Calculated properties

Formula & Space group & Method & Remark & Result \\
\hline
BaSrTiS4 & P2_1/m, #11 & r2SCAN+rVV10 & has imaginary modes & most imaginary phonon frequency -20 cm-1; highest phonon frequency 505 cm-1; highest longitudinal phonon frequency at gamma 505 cm-1 \\
Ba3HfRu2O9 & P63/mmc & r2SCAN & has imaginary modes & most imaginary phonon frequency -771 cm-1 \\
Ba2TiVS6 & P-3m1, #164 & r2SCAN & has imaginary modes & most imaginary phonon frequency -156 cm-1 \\
BiMnSnO6 & Pc, #7 & r2SCAN+U & has imaginary modes & most imaginary phonon frequency -72 cm-1 \\
Sr2GeS4 & P21/m & r2SCAN+rVV10 & has imaginary modes & most imaginary phonon frequency -43 cm-1; highest phonon frequency 438 cm-1; highest longitudinal phonon frequency at gamma 438 cm-1 \\
Ag5F7 & P-1, #2 & r2SCAN & has imaginary modes & most imaginary phonon frequency -54 cm-1 \\
Sr2AgBiS4 & P2/m, #10 & r2SCAN+rVV10 & has imaginary modes & most imaginary phonon frequency -19 cm-1; highest phonon frequency 287 cm-1; highest longitudinal phonon frequency at gamma 283 cm-1 \\
K2VO(P2O7) & P4bm & r2SCAN+U & has imaginary modes & most imaginary phonon frequency -52 cm-1; highest phonon frequency 1270 cm-1; highest longitudinal phonon frequency at gamma 1267 cm-1 \\